With DFT (PBEsol), we obtain for C at the asymmetric 35.4° grain boundary (1 -4 1)/(-11 -4 5) (Σ27) in L12 Al3Sc (minimum-energy arrangement found, solute density 1.88 atoms nm⁻²) (remark: not checked against measurements) a total segregation energy divided by the number of solute atoms (from the most stable site in bulk Al$_{3}$Sc, negative if bound) of -0.96 eV.